Calculated properties

monoclinic Pb₅CdTe₆ [C2/m], +2% axial strain in the [100] direction by DFT (PBEsol) (remark: doubtful: the gap is so narrow that the bands may be inverted) -> orientationally averaged effective hole mass (harmonic average) 0.358 m0